BaMg2O3 [Immm, orthorhombic] was studied in r2SCAN, where its elongation ratio of the Wulff shape equals 1.159, its flatness of the equilibrium crystal habit equals 1.06, its area fraction of the dominant facet family in the Wulff shape equals 25 %, its weighted surface energy γ̄ (Wulff shape) equals 1.09 J m⁻², its energy of formation of a 5 nm nanocrystal equals -2.740 eV/atom and its sphericity of the equilibrium crystal shape equals 0.93. Within r2SCAN+rVV10, Sc3OsC4 [Immm, orthorhombic] is found to have a magnetic moment of 0.00 μB/atom. Within RPBE, the Ba6Mg23(100) surface [Fm-3m, cubic] is found to have an E_ads of OH (RPBE) of -1.76 eV, an E_ads(Cl) from RPBE of -2.94 eV and a RPBE adsorption energy difference ΔE_Cl − ΔE_OH of -1.18 eV. Mg2HgS3 [Cc, monoclinic] was studied in r2SCAN+rVV10, where its modulus of rigidity (G) equals 18 GPa and its modulus of elasticity equals 49 GPa.